Calculated properties

ωB97M-V//r²SCAN+rVV10 run on Sn(NMe2)4 adsorbed on Si(100)-(2×1), with one F on each dimer atom, coverage 0.85 per nm², reacted: split into SnC6H18N3F (with F from the surface, unbound) and C2H6N (on Si), 1 Sn-N bond opened (remark: not checked against measurements; other products may be lower) finished: E_ads for reactive adsorption from the gas phase (negative if exothermic) = -1.53 eV
RPBE run on perfect crystal of hcp Ru, mode I loading normal to (11-21) at 0 K, fixed cross-section, no shear, slip suppressed by the minimum cell size, tension positive finished: tensile stress at 0% strain = 0.0 GPa, tensile stress at 3% strain = 14.1 GPa, tensile stress at 6% strain = 24.6 GPa, tensile stress at 9% strain = 32.1 GPa, tensile stress at 12% strain = 37.1 GPa, tensile stress at 15% strain = 40.2 GPa
ωB97M-V//ωB97X-D3(BJ) run on gaseous VEt3(OH), name: triethyl(hydroxo)vanadium finished: V 3d character of the orbital vacated on vertical ionization = 90 %, rms radius of the hole orbital for vertical ionization = 1.1 Å
r²SCAN ΔSCF on r²SCAN+rVV10 geometries run on α-cristobalite SiO2(101) with 4.9 Q³ silanols/nm², Cl atom (bonded to W; one of 2 alike) of intact adsorbed WO2Cl2, coverage 0.61 × 10¹⁴ cm⁻² (remark: its lab check passed, but had no case like this) finished: BE(Cl 2p3/2) relative to E_vac of the surface prior to adsorption (single-line experimental calibration) = 205.68 eV
r²SCAN run on S-doped GaAlAs2 (P-4m2, 3.12% of As sites substituted, 6.8×10²⁰ cm⁻³), ordered alloy, neutral dopants in a periodic supercell, undoped r2SCAN lattice parameters, without SOC (remark: the same calculation in HSE06 missed its lab check) finished: calculated E_g(doped) − E_g(undoped), taken between host-like band edges = -0.007 eV
r²SCAN run on VSi2 (P6222), F bound to the V vacancy, F in 3-fold Si coordination (remark: not checked against measurements) finished: interstitial F–vacancy binding energy without zero-point correction (positive = attractive) = 2.68 eV, binding energy E_b between the vacancy and the F interstitial (zero-point vibrations included, positive if binding is favourable) = 2.70 eV
collision-limit rate theory on ωB97M-V//ωB97X-D3(BJ) run on protolytic elimination of HF from Zr(NH2)F3 + NH3 to form Zr(NH2)2F2 in the gas phase (remark: this method missed its lab check on rates; no saddle was found, and the real rate may be far lower) finished: log10 of an upper limit on the rate constant (cm³ molecule⁻¹ s⁻¹) at 100 °C in the high-pressure limit = -25.4, log10 of an upper limit on the rate constant (cm³ molecule⁻¹ s⁻¹) at 200 °C in the high-pressure limit = -21.9, log10 of an upper limit on the rate constant (cm³ molecule⁻¹ s⁻¹) at 300 °C in the high-pressure limit = -19.7, log10 of an upper limit on the rate constant (cm³ molecule⁻¹ s⁻¹) at 400 °C in the high-pressure limit = -18.0
rev-vdW-DF2 run on CH3N(CH2)NH adsorbed on Pt(111) (remark: this method missed its lab check) finished: ΔE_f (vs. CH4(g), NH3(g), H2(g)) = 2.57 eV
LAK on r²SCAN geometries run on amorphous indium gallium zinc oxide with an atomic ratio of In:Ga:Zn = 3:1:1, Ga atom (bonded to 5 O at 1.86 to 2.01 Å), pristine, quenched model 7 (remark: such values missed their lab check; a learned potential made the glass) finished: gallium-71 quadrupolar coupling C_Q = -9.7 MHz
LAK on r²SCAN geometries run on amorphous In-Ga-Zn oxide (In:Ga:Zn = 10:1:1), O atom (bonded to 4 In; 3.55 Å from the defect) at an O vacancy (charge 0; the missing O was bonded to 3 In; nearest metals In at 2.1 Å, In at 2.2 Å, In at 2.8 Å, In at 3.6 Å and In at 3.6 Å) (remark: such values missed their lab check; a learned potential made the glass; it may ionize in a larger cell; includes a lasting rearrangement of the glass; the sign means little, as η is near 1) finished: ¹⁷O quadrupole coupling C_Q (eQV_zz/h) = 0.81 MHz
HSE06//r²SCAN+rVV10 run on H-saturated 4H-SiC(000-1) (one H on each topmost C) after 12.2 O/nm² of adsorption, reaction O(g) → O(surface), A = 0.98 nm² per surface cell (remark: r2SCAN+rVV10 missed its lab check on metals; a rebuilt layer, which a real surface needn't reach; on the hexagonally stacked one of this polytype's two terraces) finished: average reaction energy from zero to this coverage = -5.74 eV
rev-vdW-DF2//r²SCAN+rVV10 run on H-terminated GaN(0001) apart from the reaction site, reaction GeH4(g) + NH2* → NH(GeH3)* + H2(g) (exchange with a surface group; the two bonds swap partners) at a surface Ga atom, H coverage of 3/4 monolayer, adjacent Ga-H group, surface supercell of 1.05 nm² (remark: not checked against measurements; the surface rearranged as it relaxed) finished: adsorption energy before reaction (negative if bound) = -0.52 eV, ΔE_rxn from the separated reactants to the separated products = 0.02 eV, ΔE_rxn from the separated reactants to the adsorbed products, prior to desorption = -0.16 eV, energy cost of desorbing the gaseous product from the surface = 0.18 eV
r²SCAN+rVV10//rev-vdW-DF2 run on the reaction Co(Me-amd)* + H* → Co* + HMe-amd* on Co/Si-terminated CoSi2(110), HMe-amd: N,N'-dimethylacetamidine, Me-amd: N,N'-dimethylacetamidinate (remark: this method puts whole depositions too far uphill) finished: reaction energy with each species adsorbed separately = -0.13 eV
PBEsol on r²SCAN geometries run on TiB2 (P6/mmm), vacancy-assisted Mg migration, substitutional on the Ti site, paired with V_Ti (remark: not checked against measurements; activation energies built on it missed their lab check) finished: activation energy for migration within the (001) plane = 5.77 eV, upper bound on the migration barrier for three-dimensional diffusion = 8.73 eV, maximum saddle-point energy of the dopant-moving jumps, with the lowest dopant–vacancy pair as zero = 2.78 eV
rev-vdW-DF2 run on interstitial nitrogen just below the Co/Si-terminated (100) surface of CoSi, N areal density 1.3 nm⁻², energetically preferred site in the top 2.15 Å of the solid (remark: this method missed its lab check on pure metals; the clean slab may be magnetic) finished: reaction energy ΔE for NH3(g) → absorbed N + 3/2 H2(g) (ΔE < 0 exothermic) = 2.27 eV
RPBE run on Zr at the coincidence interface of Ir(111) with Ti-terminated TiN(111), one solute atom per 1.02 nm², matched at 16:13 surface cells, rotated by 13.9°, TiN strained by 0.8% and 0.8% (remark: not checked against measurements; an idealized interface, with no sites tried inside the TiN) finished: min E_seg vs. substitutional solute in bulk Ir (E_seg < 0: segregation favored) = 0.00 eV
ωB97M-V/SMD//B3LYP-D4 with no outer waters run on [Ru(C5H7O2)2(H2O)2]⁺ dissolved in water, octahedral, doublet, ligand bound by 4 carbonyl O; ligand, in any protonation state: acetylacetonate finished: HOMO level = -8.803 eV, energy of the lowest unoccupied molecular orbital (which may be diffuse) = -0.859 eV, ΔG_solv (implicit solvent) = -245.8 kJ/mol, dipole moment about the center of mass = 6.00 D
harmonic transition-state theory on rev-vdW-DF2 run on reaction Al(dmap)Cl* → Al(dmap)* + Cl* on Al/Cu-terminated θ-CuAl2(101), dmap: 1-dimethylamino-2-propoxide (remark: this method missed its lab check on barriers) finished: log10 k_fwd (s⁻¹) at 200 °C = 7.1, log10 k_fwd (s⁻¹) at 300 °C = 8.1, log10 k_fwd (s⁻¹) at 400 °C = 8.8, log10 of the backward rate constant in site⁻¹ s⁻¹ at 300 °C and unit coverages = 9.9
rev-vdW-DF2 run on the reaction SiClCH3* → SiCH3* + Cl* on Si/Ti-terminated Ti5Si3(0001) (remark: not checked against measurements; the program warned about an electronic state) finished: reaction energy with each species adsorbed separately = -1.11 eV
binary-encounter-Bethe (BEB) theory on G0W0 levels//ωB97X-D3(BJ) run on gaseous CuCp(C2H4), name: (cyclopentadienyl)(ethylene)copper (remark: not checked against measurements) finished: total electron-impact ionization cross section at 8 eV = 0.114 Å², total electron-impact ionization cross section at 10 eV = 0.788 Å², total electron-impact ionization cross section at 12 eV = 1.70 Å², total electron-impact ionization cross section at 15 eV = 3.78 Å², total electron-impact ionization cross section at 20 eV = 7.84 Å², total electron-impact ionization cross section at 30 eV = 14.1 Å²
harmonic transition-state theory on r²SCAN+rVV10//rev-vdW-DF2 run on the reaction CH2CHCCCHCHC* → CHCHCCCHCHC* + H* on Ir(100) (remark: the same calculation in rev-vdW-DF2 missed its lab check on barriers) finished: log10 k_fwd (s⁻¹) at 200 °C = 11.4, log10 k_fwd (s⁻¹) at 300 °C = 11.7, log10 k_fwd (s⁻¹) at 400 °C = 11.9, log10 of the backward rate constant in site⁻¹ s⁻¹ at 300 °C and unit coverages = 7.0
optB86b-vdW on r²SCAN geometries run on NbB2 (P6/mmm), vanadium-on-Nb substitution (remark: not checked against measurements) finished: V impurity formation energy, referenced to bulk V and bulk Nb = 0.22 eV
r²SCAN+rVV10 run on hydroxylated hexagonal La2O3(0001), with 10.0 OH per nm², etch step *La + *OH + HF(g) → *La-F + H2O(g) (HF turning OH into H2O), 1.20 nm² slab model (remark: the surface has many forms, and lower ones may exist; the surface is metastable, as it has a lower form) finished: zero-point vibrational energy (ZPVE) correction to the pre-reaction adsorption energy = 0.05 eV, change in zero-point energy from isolated reactants to isolated products = 0.01 eV
PBEsol on r²SCAN geometries run on MoC (P-6m2), migration of the Cd interstitial (remark: not checked against measurements) finished: activation energy for migration within the (001) plane = 1.87 eV, upper bound on the migration barrier for three-dimensional diffusion = 3.91 eV, dissolution energy of Cd at the rate-limiting saddle point (reference: bulk cadmium) = 13.76 eV, E_int − E_min, with E_int for the true interstitial and E_min for the lowest-energy form, on a host site = 1.76 eV, interstitial migration energy E_m along a path that never takes a substitutional site = 3.41 eV